DFT results

With r2SCAN, we obtain for Cu→Al substitution (Cu in place of Al) at the Σ3 (112)[1-10] symmetric tilt GB in CsCl-structure NiAl (solute on the most highly compressed Al site, 0.80 nm² of boundary per solute atom) (remark: not checked against measurements) a segregation energy from a substitutional site in bulk NiAl (negative if bound) of 0.01 eV.